compound	space group	functional	mean plasma frequency [eV]
InSn4	P6/mmm, no. 191	r²SCAN, from the Fermi surface	8.98